Calculated properties

Crystal & Case & Theory & Remark & Eem^vert (h⁺ capture, initial q = -4) [eV] & Vertical photoionization energy for hole emission from charge state -3 [eV] \\
\hline
monoclinic hafnium oxide & carbon in an interstitial position, spin-polarized, total moment 1 μB at charge state -3 and 0 μB at charge state -4, not the lowest-energy structure but a metastable one at charge state -4 & DD-r2SCAN & one charge is never the lowest (negative U); the same atoms are lower as another defect; the host also self-traps holes; such values missed their lab check & 3.40 & 6.35 \\